At the PBEsol on rescaled r2SCAN geometries level, a free-standing 0.65 nm diameter [110] nanowire of Pt2Si (I4/mmm) (12 atoms per repeat, as Pt8Si4) (remark: this method missed its lab check on elements' work functions; partly reconstructed from the ideal cut; counted from a Fermi level inside its gap) shows a WF of 4.91 eV.
At the RPBE on rescaled r2SCAN geometries level, a freestanding NW (wire axis ∥ [001], D = 1.54 nm) of hafnium disilicide (HfSi₂) (Cmcm, No. 63) (42 atoms per unit cell, composition Hf₁₄Si₂₈) (remark: this method missed its lab check on elements' work functions; partly reconstructed from the ideal cut) shows a WF of 4.01 eV.
At the PBEsol on rescaled r2SCAN geometries level, a freestanding NW (wire axis ∥ [100], D = 0.47 nm) of Cu₃Al (Pmmn, No. 59) (6 atoms per axial period (Al₂Cu₄), setting with b longer than a) (remark: this method missed its lab check on elements' work functions) shows a WF of 4.00 eV.
At the rev-vdW-DF2 level, EtCp-covered RuAl(110) with Al/Ru termination (cell cross-section 1.77 nm^2) shows an electron work function at a surface coverage of 2.3 nm⁻² of 3.48 eV, an adsorbate Bader charge, averaged over the adlayer, at 2.3 adsorbates/nm² of -0.85 e, an electron work function at a surface coverage of 2.8 nm⁻² of 3.54 eV, an adsorbate Bader charge, averaged over the adlayer, at 2.8 adsorbates/nm² of -0.81 e, an electron work function at a surface coverage of 3.9 nm⁻² of 3.48 eV and an adsorbate Bader charge, averaged over the adlayer, at 3.9 adsorbates/nm² of -0.89 e.